Crystal, Symmetry, System, Theory, Isotropic ¹³C hyperfine coupling constant [MHz], Axial component b of the carbon-13 hyperfine tensor (A∥ = a + 2b) [MHz], net spin within the atom's Voronoi cell [electrons]
4H-silicon carbide, No. 186, "As_Si–N_C pair, 4H polytype, charge +1, spin 1/2, on the hexagonal site of C and the quasi-cubic site of Si, about Cs symmetry, nucleus: C with 3 Si at 1.88 to 1.91 Å and 1 As at 1.92 Å, 1.92 Å from the atom with the most spin, mean of 2 alike", DD-PBE0 on HSE06 geometries, 12.4, 5.00, 0.051